Simulation summary

We ran the study of adsorption in HSE06 (starting from r2SCAN+rVV10's structures) on the (110) surface of AlSb (space group F4̄3m) and found that its energy of carbon adsorption with the Heyd–Scuseria–Ernzerhof (HSE06) functional is 4.18 eV. We ran QSGW with the vertex on Ag2HgGeTeSe3 (space group Cm) and found that its quasiparticle band gap from QSGW including vertex corrections is 0.50 eV and its minimum vertical gap Eg,dir at the vertex-corrected QSGW level is 0.50 eV. When the point defect V(W) (q = 0) in cubic double perovskite Ba₂MgO₆W is calculated with r2SCAN+U, the change in total cell magnetization due to one vacancy is 2 μ_B. When the (0001) surface of HfSn2 (space group P6222) is calculated with DFT (r2SCAN) (remark: on (0001), with the saddle 0.49 eV below the gas), the DFT-r2SCAN reaction barrier for H₂O dissociation starting from the free molecule and clean surface is 0.00 eV.